First-principles data

AlSiS in R-3m, electrons
functional: HSE06 + SOC
S at carrier concentration 1e+18 cm⁻³ and T = 900 K: -679 μV/K
S at carrier concentration 1e+19 cm⁻³ and T = 900 K: -481 μV/K
S at carrier concentration 1e+20 cm⁻³ and T = 900 K: -285 μV/K
S at carrier concentration 1e+21 cm⁻³ and T = 900 K: -113 μV/K

Ba3SiO5 in P-43m
functional: DFT-r2SCAN
max. thickness-shear k²: 9.7 %
maximum effective transverse piezoelectric coefficient e31,f: 0.80 C m⁻²
highest figure of merit for piezoelectric energy harvesting: 4.6 GPa

Y₂RhSbO₇ in Imma
functional: r²SCAN + SOC
σa/τ (undoped, 900 K): 0.0014 ×10¹⁸ per Ω m s
intrinsic σ/τ along b at 900 K: 0.0012 ×10¹⁸ per Ω m s
undoped electrical conductivity over relaxation time along the c axis at 900 K: 0.0014 ×10¹⁸ per Ω m s

NaCa₃RuO₆ in R3̄c
functional: DFT-r2SCAN
heat of formation: -2.46 eV atom⁻¹

Sm₂SCl₄ in C2/c
functional: DFT-r2SCAN
root-mean-square displacement of samarium atoms along a at 298 K: 0.102 angstrom
√⟨u_b²⟩ of Sm at 298 K: 0.097 angstrom
u_rms of Sm along c at 298 K: 0.088 angstrom
root-mean-square displacement of sulfur atoms along a at 298 K: 0.096 angstrom
√⟨u_b²⟩ of S at 298 K: 0.098 angstrom
u_rms of S along c at 298 K: 0.088 angstrom

Ag₈SF₆ in R3̄
functional: DFT-r2SCAN
energy above the convex hull: 11 meV per atom
cohesive energy (E_coh): 3.05 eV atom⁻¹
theoretical density: 7.02 g cm⁻³

Ba2YbRuO6 in Fm-3m
functional: DFT-r2SCAN
energy above the convex hull: 0.0 meV per atom
cohesive energy (E_coh): 5.60 eV atom⁻¹
theoretical density: 7.51 g cm⁻³

Zn₃In₂F₈ in C2/m, electron transport
functional: r²SCAN + SOC
S at carrier concentration 1e+18 cm⁻³ and T = 900 K: -724 μV/K
S at carrier concentration 1e+19 cm⁻³ and T = 900 K: -526 μV/K
S at carrier concentration 1e+20 cm⁻³ and T = 900 K: -330 μV/K
S at carrier concentration 1e+21 cm⁻³ and T = 900 K: -147 μV/K

RbBF₄ in Pnma
functional: DFT-r2SCAN
root-mean-square displacement of Rb along one axis at 0 K: 0.055 angstrom
root-mean-square displacement of B along one axis at 0 K: 0.065 angstrom
root-mean-square displacement of F along one axis at 0 K: 0.082 angstrom

BeCdSn2As4 in I-4
functional: HSE06 + SOC
intrinsic carrier density at 600 K: 3.9e+15 per cm³
intrinsic carrier density at 900 K: 1.4e+17 per cm³

Ca₄BiSbO in I4mm
functional: HSE06 + SOC
σa/τ (undoped, 600 K): 9.4e-05 ×10¹⁸ per Ω m s
σa/τ (undoped, 900 K): 0.0059 ×10¹⁸ per Ω m s
undoped electrical conductivity over relaxation time along the c axis at 600 K: 2.8e-05 ×10¹⁸ per Ω m s
undoped electrical conductivity over relaxation time along the c axis at 900 K: 0.0020 ×10¹⁸ per Ω m s

LaGaOS₂ in Pbcm, electron transport
functional: HSE06 + SOC
S at carrier concentration 1e+18 cm⁻³ and T = 900 K: -585 μV/K
S at carrier concentration 1e+19 cm⁻³ and T = 900 K: -388 μV/K
S at carrier concentration 1e+20 cm⁻³ and T = 900 K: -203 μV/K
S at carrier concentration 1e+21 cm⁻³ and T = 900 K: -78 μV/K